When HfPd<sub>2</sub>Ti<sub>2</sub> (space group I4/mmm, No. 139) is calculated with r2SCAN meta-GGA, the color coordinate L* is 84, the CIE a* is -6, the CIELAB b* (+ yellow, − blue) is 8 and the chroma in the CIE L*a*b* colour space is 10.
When Cr3Rh3Ir2 (space group Immm) is calculated with r2SCAN meta-GGA, the formation energy per atom is -0.16 eV/atom.
When Ba<sub>3</sub>KS<sub>6</sub>U (space group R-3c, No. 167) is calculated with r²SCAN+rVV10 shifted to the HSE06 gap, the refractive index for 589 nm light polarised normal to the c axis is 2.33 and the n (E ∥ c, λ = 589 nm) is 2.28.
We ran r2SCAN meta-GGA on Cu<sub>2</sub>HfSe<sub>2</sub>Te (space group C2/m, No. 12) and found that its n-type DOS effective mass is 1.4 m0, its 300 K effective density of conduction-band states N<sub>C</sub> is 4e+19 cm⁻³, its splitting between the lowest and second-lowest conduction bands is 0.43 eV, its m<sub>h</sub>* is 0.60 m0, its hole DOS effective mass is 0.96 m0 and its effective DOS N<sub>v</sub> (T = 300 K) is 2.3e+19 cm⁻³.
When Au<sub>3</sub>Mg<sub>8</sub>Sn<sub>2</sub> (space group Cmmm, No. 65) is calculated with r2SCAN meta-GGA, the formation energy per atom is -0.37 eV/atom.
We ran r2SCAN meta-GGA on Al<sub>16</sub>Ir<sub>3</sub>Sc<sub>4</sub> (space group P4/mmm, No. 123) and found that its real part of the dielectric function at 633 nm is 1.0 and its imaginary relative permittivity (2nk) at 633 nm is 25.
We ran r²SCAN+rVV10 on MgCd2Se3 (space group Imm2) and found that its hole effective mass along a is 0.49 m0, its effective mass of holes in the c direction is 1.0 m0 and its m<sub>h</sub>* (∥ b) is 1.9 m0.
When FeNi<sub>4</sub>Pt<sub>3</sub> (space group C2/m, No. 12) is calculated with r2SCAN meta-GGA, the mean atomic volume is 12.9 Å³/atom.